DFT results

HfZr3O8 (space group I-42m), +1.5% biaxial strain in the (100) plane, other dimensions held by r2SCAN => average nearest-neighbor distance ⟨dNN⟩ 2.065 Å, distance from oxygen to the closest atom in its first coordination shell 2.047 Å, maximum distance from O to its first-shell neighbors 2.091 Å
monoclinic Ca2Pd2Ag (space group #15) by HSE12 => computed Eg 0.00 eV
orthorhombic YSc2AlN4 (space group #47) by optB88-vdW => lowest zone-centre optic mode frequency (negative when imaginary) -181.6 cm-1
orthorhombic MoRu3Ni2 (space group #38), [100] axis strained by +2%, remaining dimensions unchanged by r2SCAN+rVV10 => computed Eg 0.00 eV
tetragonal CaTaNO2 (space group #140) by sX-LDA => conduction-band effective mass 0.33 mₑ
orthorhombic VFeRhPt (space group #47) by LAK (remark: doubtful) => net magnetization 0.43 μB per atom
fergusonite lutetium orthoniobate by HISS (remark: doubtful) => conduction-band effective mass 1.39 mₑ
SrPtCl6 (space group R-3m) by r2SCAN+rVV10 (remark: doubtful: it includes the strain energy of another functional's geometry) => formation energy from the elements -1.47 eV atom⁻¹
MnAl (space group Pm-3m) by PBEsol => electronic density of states near the Fermi level (within about 0.2 eV) 1.053 states/eV per atom, average vF 2.647 10⁵ m/s, spin polarization P close to the Fermi level -83.28 %, maximum atom-resolved spin moment 1.849 μ_B; vs lab value: MnAl (τ, P4/mmm): ordered moment 1.94 μB (for Mn)
monoclinic Fe2Co2Pd5Au3 (space group #8) by HISS => electronic density of states near the Fermi level (within about 0.4 eV) 0.228 states/eV per atom, spin polarization P close to the Fermi level -18.26 %, maximum atom-resolved spin moment 3.546 μ_B
tetragonal Ta4Os2NiPdSn4 (space group #82), (001)-plane biaxial strain: -1.5% by HSE06 (remark: doubtful) => hole conductivity effective mass (directional harmonic mean) 4.710 mₑ
tetragonal W2RuNi (space group #123) by PBEsol => formation energy from the elements 0.00 eV atom⁻¹
hcp elemental iron (space group #194), [11-20]–[1-100] shear strain: +3.6% by MN12-SX (remark: doubtful: the differences between the cells may be largely numerical noise or rounding) => electronic density of states near the Fermi level (within about 0.2 eV) 0.734 states/eV per atom, average vF 6.169 10⁵ m/s
tetragonal HfZnBi (space group #139) by vdW-DF-cx => electronic density of states near the Fermi level (within about 0.2 eV) 0.459 states/eV per atom
calcium ferrite-type CaAl2O4, under 4 GPa pressure by EV93 => hole conductivity effective mass (directional harmonic mean) 1.428 mₑ
monoclinic Sr2PbB3P3O15 (space group #5), +2% [100] uniaxial strain by HSEsol => computed Eg 6.51 eV
rhombohedral Co4Al3Si (space group #146), [1-100]–[0001] shear strain: +1.8% by HSE06 => computed Eg 0.00 eV
rhombohedral Mo7Co (space group #166) by PBEsol (remark: not the ground state) => stiffness matrix element C13 184.6 GPa, stiffness matrix element C33 426.9 GPa, stiffness matrix element C44 93.83 GPa, maximum atom-resolved spin moment 1.426 μ_B, ν (Hill average) 0.331, polycrystalline longitudinal sound velocity 6.262 km/s
tetragonal HfIr2Cu (space group #123) by PBEsol => cell volume per atom 14.6 Å3/atom
hexagonal RuCo5Cu2 (space group #187) by MACE-MPA-0 (machine-learned potential) => compression modulus 194 GPa
tetragonal Na2SiMoN4 (space group #82), (001)-plane biaxial strain: +4.5% by r2SCAN (remark: doubtful) => hole conductivity effective mass (directional harmonic mean) 1.788 mₑ
Mg2CuF8 (space group C2/m) by SevenNet-0 (machine-learned potential) => compression modulus 53 GPa
LiAg2TaSe4 (space group I-4), -4.5% uniaxial strain along [100] by SG4 => computed lowest direct band-gap energy E_dir 1.513 eV
tetragonal Nb7Pb (space group #139) by MACE-MPA-0 (machine-learned potential) => formation energy from the elements 0.07 eV atom⁻¹